First-principles data

alumina with a crystalline MoNbN₂ overlayer | r²SCAN (remark: a learned potential made the glass) | work function of the parted electrode 3.226 eV | unrelaxed work of separation 1.737 J/m²
hafnium oxide with a largely disordered BePt overlayer, interfacial oxygen 7 nm⁻² | r²SCAN (remark: a learned potential made the glass) | work function of the parted electrode 5.246 eV
Mo3Pb on amorphous Al2O3 | r²SCAN (remark: a learned potential made the glass) | work function of the parted electrode 4.192 eV | unrelaxed work of separation 0.504 J/m²
hafnium oxide with a largely disordered AuSc overlayer, interfacial oxygen 4.5 nm⁻² | r²SCAN (remark: a learned potential made the glass) | work function of the parted electrode 3.645 eV
alumina with a largely disordered Zr₃Rh overlayer, interfacial oxygen 2 nm⁻² | r²SCAN (remark: a learned potential made the glass) | work function of the parted electrode 3.273 eV | unrelaxed work of separation 3.380 J/m²
alumina with a crystalline AlTc overlayer, interfacial oxygen 7 nm⁻² | r²SCAN (remark: a learned potential made the glass) | work function of the parted electrode 4.769 eV | unrelaxed work of separation 2.986 J/m²
hafnium silicate with a NiTl overlayer | r²SCAN (remark: a learned potential made the glass) | work function of the parted electrode 3.544 eV | unrelaxed work of separation 0.264 J/m²
zirconia with a CaCr overlayer | r²SCAN (remark: a learned potential made the glass) | work function of the parted electrode 2.973 eV | unrelaxed work of separation 3.412 J/m²